Simulation summary

With r²SCAN+rVV10, we obtain for tetrakis(dimethylamido)titanium adsorbed on OH-terminated amorphous SiO2 (4.1 OH nm⁻²) (1.45 nm² cell) (remark: one patch of a glass that a learned potential made; the slab has a lower form) a shortest distance from the molecule's N to the surface's H of 1.61 Å and a Q_Bader(adsorbate) of 0.18 e.